Calculated properties

With LDA, we obtain for 21R-silicon carbide (space group #160) (remark: doubtful: it includes the strain energy of another functional's geometry) an energy relative to the P63mc structure of -0.87 meV/atom.